Simulation summary

HSE06 hybrid DFT run on trigonal TiThGeO6 (space group P312) finished: ΔHf = -2.9 eV atom⁻¹